DFT results

compound  case  functional  remark  O K-edge σ_abs at peak 1 of 5 [Mb]  σ_peak (O K-edge, 2nd of 5 peaks) [Mb]  σ_abs at the 3rd of 5 O K-edge peaks [Mb]  oxygen K-edge X-ray absorption cross section at peak 4 of 5 [Mb]  oxygen K-edge X-ray absorption cross section at peak 5 of 5 [Mb]
a-InGaZnO₄ at a low density of 4.75 g/cm³  O atom (neighbours Ga at 1.88 Å (which has 4 O), In at 2.14 Å (5 O), In at 2.19 Å (5 O)), pristine, quenched model 4, 1 eV broadening, energies calibrated against the measured ZnO peak  LAK with a full core hole on r2SCAN geometries  not checked against measurements; a learned potential made the glass  1.04  0.84  0.68  0.45  0.43